First-principles data

Experiment gives BiF3 (phase not stated) a density of 8.3 g/cm³ and a cohesive energy of 3.47 eV per atom (heats of formation). r²SCAN predicts that BiF3 (Pnma) has a density of 7.94 g/cm³, an energy above competing phases of -314 meV/atom and a cohesive energy of 3.84 eV/atom.